Calculated properties

| formula | symmetry | case | method | remark | result |
|---|---|---|---|---|---|
| ordered MgSn0.5Si0.5N2 | No. 121 | uniaxial [100] strain of -4.5%, laterally clamped | DFT-r2SCAN | - | lowest zone-center optical phonon frequency (negative if imaginary) 202.8 cm^-1; mean clamped-ion dielectric constant 4.812; n_avg (long-wavelength limit, mean over directions) 2.194 |
| AlScGe2O7 | No. 5 | - | DFT-PBEsol | - | lowest zone-center optical phonon frequency (negative if imaginary) 28.63 cm^-1; mean clamped-ion dielectric constant 3.773; n_avg (long-wavelength limit, mean over directions) 1.942 |
| chalcopyrite CdSnP2 | No. 122 | [110]–[001] shear strain: +4.5% | DFT (LDA) | - | lowest zone-center optical phonon frequency (negative if imaginary) 56.51 cm^-1 |
| Ti2CP | No. 194 | - | DFT-PBEsol | - | lowest zone-center optical phonon frequency (negative if imaginary) 154.6 cm^-1; phonon-induced electrical resistivity parallel to the basal plane at 300 K 41.19 μΩ·cm; c-axis electron-phonon resistivity at 300 K 28.02 μΩ·cm; electron-phonon coupling constant λ 0.684; electron mean free path at 300 K 3.335 nm |
| ScKTe2 | No. 164 | - | DFT (LDA) | - | lowest zone-center optical phonon frequency (negative if imaginary) 94.02 cm^-1 |
| Ta3W2 | No. 139 | - | DFT-r2SCAN | - | lowest zone-center optical phonon frequency (negative if imaginary) 72.29 cm^-1 |
| Ta4W | R-3m | -4.5% uniaxial strain along [11-20], other dimensions held | MACE-MPA-0 (machine-learned potential) | - | lowest zone-center optical phonon frequency (negative if imaginary) 128.6 cm^-1 |
| PbCd4SeTe4 | No. 139 | - | DFT-PBEsol | - | lowest zone-center optical phonon frequency (negative if imaginary) 24.88 cm^-1 |
| Sr2Bi2O7 | No. 74 | - | MACE-MPA-0 (machine-learned potential) | - | lowest zone-center optical phonon frequency (negative if imaginary) 48.19 cm^-1 |
| AgIn2AlF6 | No. 225 | - | DFT-PBEsol | - | lowest zone-center optical phonon frequency (negative if imaginary) -61.98 cm^-1; mean clamped-ion dielectric constant 3.721; n_avg (long-wavelength limit, mean over directions) 1.929; linear birefringence (e-ray index minus o-ray index) 0.000 |
| ScNb2B4 | No. 71 | - | DFT-HSE06 | - | lowest zone-center optical phonon frequency (negative if imaginary) 191.9 cm^-1 |
| WAl | No. 187 | - | DFT-r2SCAN | - | lowest zone-center optical phonon frequency (negative if imaginary) 181.9 cm^-1 |
| MgZrIrCu | No. 216 | - | DFT-r2SCAN | - | lowest zone-center optical phonon frequency (negative if imaginary) 108.3 cm^-1 |
| GeC2N4 | Pn-3m | on the lattice of SiC2N4 | DFT-HSE06 | - | lowest zone-center optical phonon frequency (negative if imaginary) -290.0 cm^-1 |
| MgRh3In2 | No. 164 | - | MACE-MPA-0 (machine-learned potential) | - | lowest zone-center optical phonon frequency (negative if imaginary) 108.6 cm^-1 |
| AlB2P2Sb | P3m1 | - | BEEF-vdW | - | lowest zone-center optical phonon frequency (negative if imaginary) 100.5 cm^-1 |
| WO2 | No. 225 | - | WC | - | lowest zone-center optical phonon frequency (negative if imaginary) -66.34 cm^-1 |
| CuGaSSe | I212121 | - | DFT-PBEsol | - | lowest zone-center optical phonon frequency (negative if imaginary) 65.81 cm^-1; isotropic average of the lattice thermal conductivity tensor at 300 K 8.609 W/(m K); isotopically pure lattice thermal conductivity κ_pure at 300 K, averaged over x, y and z 8.710 W/(m K) |
| InAlWO6 | P-31c | - | DFT-r2SCAN | - | lowest zone-center optical phonon frequency (negative if imaginary) 104.5 cm^-1; mean clamped-ion dielectric constant 4.598; n_avg (long-wavelength limit, mean over directions) 2.144; linear birefringence (e-ray index minus o-ray index) -0.110 |
| Sr8RuRh3 | No. 221 | - | DFT-PBEsol | - | lowest zone-center optical phonon frequency (negative if imaginary) -37.02 cm^-1 |
| K2AuCuSe2 | C2/m | - | r²SCAN+D3(BJ)-ATM | - | lowest zone-center optical phonon frequency (negative if imaginary) 24.58 cm^-1; mean clamped-ion dielectric constant 4.904; n_avg (long-wavelength limit, mean over directions) 2.214 |
| K6O2S | No. 162 | - | DFT-PBEsol | - | lowest zone-center optical phonon frequency (negative if imaginary) 38.22 cm^-1 |
| AlY2LuO6 | No. 156 | - | MACE-MPA-0 (machine-learned potential) | - | lowest zone-center optical phonon frequency (negative if imaginary) -81.89 cm^-1 |
| PbSi3C3Sn | No. 6 | +2% (001) biaxial strain | DFT-PBEsol | - | lowest zone-center optical phonon frequency (negative if imaginary) 67.10 cm^-1 |
| K3InBr4 | I4/mmm | - | DFT-PBEsol | - | lowest zone-center optical phonon frequency (negative if imaginary) 15.39 cm^-1; mean clamped-ion dielectric constant 3.550; n_avg (long-wavelength limit, mean over directions) 1.884 |
| Ga4AlAs3N2 | No. 5 | P = 16 GPa | DFT-r2SCAN | - | lowest zone-center optical phonon frequency (negative if imaginary) 108.2 cm^-1 |
| ordered MgScMo0.5W0.5O4 | No. 12 | under uniaxial strain of -1.5% in the [010] direction | DFT-HSE06 | not the ground state | lowest zone-center optical phonon frequency (negative if imaginary) -210.3 cm^-1 |
| B2BrI5 | Pm | at 2 GPa | r²SCAN+D3(BJ) | - | lowest zone-center optical phonon frequency (negative if imaginary) 38.83 cm^-1 |
| SrNiF6 | No. 166 | P = 4 GPa | DFT-HSE06 | - | lowest zone-center optical phonon frequency (negative if imaginary) -53.07 cm^-1 |
| ZrV4W | No. 216 | P = 6 GPa | DFT-r2SCAN | - | lowest zone-center optical phonon frequency (negative if imaginary) 158.4 cm^-1 |
| Mg2ScPd2 | C2/m | +0.8% uniaxial strain along [001] | DFT-r2SCAN | - | lowest zone-center optical phonon frequency (negative if imaginary) 83.24 cm^-1 |
| ordered Ge0.375Si0.625 | No. 160 | - | DFT-r2SCAN | - | lowest zone-center optical phonon frequency (negative if imaginary) 64.32 cm^-1 |